When BeAg2GeSe4 (I-4) is calculated with r²SCAN, the wavenumber of the lowest-lying optical phonon at the Brillouin zone centre (negative if imaginary) is 26.24 cm⁻¹.

We ran WC on Sr2CN2F2 (P-3m1) and found that its wavenumber of the lowest-lying optical phonon at the Brillouin zone centre (negative if imaginary) is 71.25 cm⁻¹.

When BaCuSi2 (R-3m) is calculated with PET-OMAD-S (machine-learned potential), the wavenumber of the lowest-lying optical phonon at the Brillouin zone centre (negative if imaginary) is 117.9 cm⁻¹.

We ran SevenNet-l3i5 (machine-learned potential) on Cu2HgSiSeS2Te (Cm) (-0.5% [100] uniaxial strain) and found that its wavenumber of the lowest-lying optical phonon at the Brillouin zone centre (negative if imaginary) is 23.90 cm⁻¹.